{"formula": "SiCl2I2 adsorbed on Si-terminated Mo5Si3(110)", "xc": "rev-vdW-DF2", "minimum adsorbate–surface I–Mo distance [angstrom]": 2.83, "Cl–Si bond distance in the adsorbate [angstrom]": 2.06, "maximum Si-I bond length within the adsorbate [angstrom]": 2.66}
{"formula": "amorphous ternary oxide containing gallium and zinc in a mole ratio of 1 to 2", "case": "O atom (bonded to 4 Zn; 3.18 Å from the defect) at interstitial H (charge -1; as H on metal; nearest metals Ga at 1.7 Å, Zn at 1.7 Å, Ga at 2.6 Å, Zn at 2.9 Å and Zn at 3.3 Å)", "xc": "DFT (r2SCAN)", "remark": "such values missed their lab check; a learned potential made the glass; usually not the lowest form at this charge", "C_Q(¹⁷O) [MHz]": -1.35, "ηQ": 0.62}
{"formula": "HfZrO4", "sg": "Pc", "case": "Ta on Hf's site next to Y on Zr's site, polar orthorhombic phase, Hf and Zr in alternate (001) planes, charge 0, atom: O with 1 Ta at 1.96 Å, 1 Zr at 2.16 Å and 1 Y at 2.19 Å, 2.0 Å from the defect", "xc": "PBEsol ΔSCF on r2SCAN geometries", "remark": "such values missed their lab check", "O 1s core-level shift relative to the same site in the perfect crystal [eV]": 0.08, "O 1s core-level binding energy shift relative to the average over O sites in the perfect crystal [eV]": -0.15}
{"formula": "bare Ir(111)", "case": "band of the skeletal bend at N bonded to two C and two Ir (mixed with the rock of CH3 bonded to N; the highest in wavenumber of 3 such; one mode per cell) at the reacting site before the step SiMe3* → SiMe2* + Me* (earlier: SiMe3(NMe2) dissociates at its bond to NMe2), 1.0 nm² cell", "xc": "rev-vdW-DF2", "remark": "not checked against measurements", "absolute IR intensity A per cell (E-field perpendicular to the surface) [km/mol]": 0.0}